Calculated properties

* Al3GaN4 [P3m1]: MACE-MPA-0 (machine-learned potential) formation energy from the elements -1.23 eV/atom
* NbPt2Al3 [P4/mmm]: PET-OMat-S (machine-learned potential) formation energy from the elements -0.73 eV/atom
* ZrNbSiGe [Pmmm], -1% (100) biaxial strain: r2SCAN DOS near EF (about ±0.2 eV) 0.547 states/eV per atom, avg. Fermi velocity vF 5.541 10⁵ m/s, strain energy Es 2.391 meV/atom, direction-averaged in-plane stress σip (positive for tension) -1.968 GPa
* Nb3WFe2 [P4/mmm], ferromagnetic: vdW-DF-cx DOS near EF (about ±0.4 eV) 0.899 states/eV per atom, spin polarization near the Fermi level 27.58 %, largest atomic spin magnetic moment 1.287 Bohr magnetons
* AsOF [P21/c]: HSE06+D3(BJ) formation energy from the elements -1.65 eV/atom
* UWB4 [Cmmm]: r2SCAN DOS near EF (about ±0.4 eV) 0.476 states/eV per atom, spin polarization near the Fermi level 27.62 %
* Co6N [P-31m], spin-unpolarized: LDA DOS near EF (about ±0.2 eV) 2.446 states/eV per atom
* PuSn3 [Pm-3m]: HISS (remark: not the ground state) magnetization M 1.37 Bohr magnetons per atom
* magnetite (ferroferric oxide), uniaxially strained by +2% along [110]: r2SCAN magnetization M 0.57 Bohr magnetons per atom; vs observed: unstrained Fe3O4 (Fd-3m): saturation moment per atom 0.6 μB (0 K)
* PbCdS2 [P3m1], using the PbCdSe2 cell parameters: rSCAN theoretical direct gap Eg,dir 1.815 eV
* MAX-phase Mo2GaC, uniaxially strained by -0.75% along [11-20]: PBEsol+DMFT maximum long-time d-shell magnetic moment in the paramagnetic phase 0.130 Bohr magnetons, maximum equal-time d-shell moment 1.746 Bohr magnetons, quasiparticle mass enhancement 1/Z 1.102
* MnC18N5H16O4 [P-1], +4.5% [001] uniaxial strain, lateral dimensions fixed: HSE06 (remark: doubtful) hole effective mass (harmonic mean over directions) 1.819 m0
* Fe6NiPtN2 [P4/mmm], P4/mmm-ordered, unlike-pair fraction 67%: BEEF-vdW (remark: doubtful: it includes the strain energy of another functional's geometry) energy relative to the ordered Fm-3m structure -1.083 meV/atom
* V5Ru3 [P4/mmm], +1.5% (001) biaxial strain: HSE06 volume per atom 13.3 Å^3/atom
* TlSnSbBr6 [P312], on the lattice of TlGeSbBr6: HSE12s theoretical bandgap energy 2.38 eV
* Hf3TiRh4Si4 [P-1]: HSE06 (remark: doubtful: it includes the strain energy of another functional's geometry) energy relative to the ordered Pm structure 0.197 meV/atom